Calculated properties

Task: estimate the r²SCAN result for Cu₂MnSiS₃Se (Cm, no. 8) (lattice fixed to that of Cu₂CdSiS₃Se).
Answer: Debye temperature from elastic wave velocities 335.0 K